Calculated properties

* thermal ALD of Ir on Ir(211) from Ir(CH2CHCH2)(CO)3, then O3, doses: 10 Pa for 2 s then 100 Pa for 10 s, with 5 s purges: a mean-field microkinetic model on optB88-vdW//rev-vdW-DF2 (worse than guessing on published processes) (remark: this model missed its lab check; every site acts as a step edge in the model; the precursor already loosens a ligand as it lands; the model has no sink for the precursor's carbon, so any that stays limits growth; no sign that the precursor is stable; crowding rests on a rough rule; saturation is unsure, as dense layers rebuild the surface; near this end, growth that counts as self-limited may still rise with the dose; near this end, a gap in growth may be false, as a full layer can jam in the model) upper temperature limit of the ALD window (scanned from 50 to 400 °C) 75 °C
* thermal ALD of Pt on Pt(111) from Pt(CH3)3Cp, then NH3, then H2, doses: 10 Pa for 2 s then 100 Pa for 10 s then 100 Pa for 10 s, with 5 s purges: a mean-field microkinetic model on r2SCAN+rVV10//rev-vdW-DF2 (worse than guessing on published processes) (remark: this model missed its lab check; the precursor already loosens a ligand as it lands; the model has no sink for the precursor's carbon, so any that stays limits growth; no sign that the precursor is stable; the window has gaps) upper temperature limit of the ALD window (scanned from 50 to 400 °C) 400 °C